Simulation summary

Task: estimate the r2SCAN+rVV10 result for BaSnTe$_{4}$Tl$_{2}$ in I$\bar{4}$2m.
Answer: enthalpy of formation -0.8 eV/atom

Q: What does r2SCAN+rVV10 give for GaH$_{6}$NaSr in F$\bar{4}$3m?
A: The enthalpy of formation is -0.1 eV/atom.